Calculated properties

Ruddlesden–Popper Ba3Sn2O7; r²SCAN with the gap of HSE06, with independent particles; highest principal refractive index at 633 nm 2.02
K4ZnW3O12 (space group P-1); r²SCAN with the gap of HSE06, with independent particles; highest principal refractive index at 633 nm 1.74